DFT results

r²SCAN predicts that a regular Si atom (as a self-trapping site) near the interface of amorphous SiO2 on amorphous InGaZnO4 (a-SiO2 side, 0.4 Å from interface 2, site with 4 O nearest neighbors) (remark: one site in one model; shallow levels aren't counted) has a q for E_VBM ≤ EF ≤ E_CBM in a-InGaZnO4 of 0.00 e.